Calculated properties

At the DFT-PBEsol level, the (11-22) surface of V-Be-Zn compound V2Be3Zn (P6_3/mmc, hexagonal) shows a work function of 4.4 eV.